Within r²SCAN+rVV10, Tl substituting for In in Ba2AuInO4 (space group P4/mmm) (1 in 4) is found to have a ΔE_sub of 3.16 eV.

Within HSE06, the Au_{i}^0 defect in Pd3Au8 intermetallic (space group C2/m) (33-atom simulation cell, Au-rich chemical potentials) (remark: doubtful: it includes the strain energy of another functional's geometry) is found to have a defect formation enthalpy ΔHf of 4.07 eV.

Within SG4, the (10-10) surface of Y2Rh3Si (space group P63/mmc) (9.5 Å film) is found to have a work function φ of 3.10 eV.

Within PET-OMat-S (machine-learned potential), a (100) slab of Nb2Al3 intermetallic (space group C2/m) (t_film = 6.9 Å) is found to have a surface energy per unit area of 1.67 J/m^2.

Within PBEsol+D3, the Cd_{Te}^0 defect in HgCd2STe2 (space group I-4m2) (30-atom cell, chemical potentials of the pure elements) (remark: doubtful: it includes the strain energy of another functional's geometry) is found to have a defect formation enthalpy ΔHf of 2.28 eV.

Within r2SCAN, the v_{Sn}^0 defect (site 3 of 3) in lead tin sulfide PbSnS2 (space group C2/m) (cell size N_atoms = 48) (remark: doubtful: the cells may differ in a second way, such as a distortion that only some of them made, so their differences needn't come from the stated change) is found to have a calculated width of the largest electronic gap close to EF of 0.200 eV and a calculated ε(lowest unoccupied) − ε(highest occupied) of 0.000 eV. As measured, undoped PbSnS2 (Pnma) has an optical gap of 1.05 eV.

Within SevenNet-l3i5 (machine-learned potential), Hf3ZrMo4Si4 (space group Pm) is found to have a bulk elastic modulus of 163 GPa.

TbNi4Au intermetallic (space group F-43m) was studied in r2SCAN, where its mean density of states in a window of roughly ±0.4 eV centred on EF equals 1.175 states/eV per atom, its spin polarization near EF equals -49.35 % and its maximum site-projected spin moment equals 5.906 μB.

Within PBEsol, the Mo_{Se}^0 defect (next to 2 Mo and 1 W) in a sheet of tungsten molybdenum vanadium selenide WMoVSe6 (cell size N_atoms = 27) is found to have a calculated ε(lowest unoccupied) − ε(highest occupied) of 0.087 eV.

The (10-11) surface of Fe3AlGe (space group R-3m) (8.4 Å film) was studied in HISS, where its magnetic moment equals 1.61 μB per atom.

A (110) slab of LaSc2Ni intermetallic (space group P4/mmm) (t_film = 6.9 Å) was studied in PBEsol, where its calculated band-gap energy equals 0.00 eV.

Within GW (G₀W₀@r²SCAN), Mg5STeSe3 (space group Cm) is found to have a calculated band-gap energy of 3.56 eV.